Calculated properties

tetragonal Al₃Ru₂ [I4/mmm], N at a vacancy of Ru near Ru on Al's site, replacing one 2a Al atom
functional: DFT (r2SCAN)
off-site displacement of N relative to the nearest Ru site of the defect-free lattice: 1.31 Å